According to PBE, Al8HfMn4 (I4/mmm) has a DOS within ~0.4 eV of EF of 0.657 states/eV per atom. According to HSE06, α-beryllium iodide (Ibam) (+1.6% uniaxial strain along [001]) has a computed bandgap of 4.78 eV. At the AM05 level, CsCl-type LiAu (Pm-3m) (+4.5% shear strain between [001] and [110]) (remark: doubtful) shows an average vF of 8.770 10⁵ m/s. According to PBE, GeSiTi (P2) has a DOS within ~0.4 eV of EF of 0.377 states/eV per atom.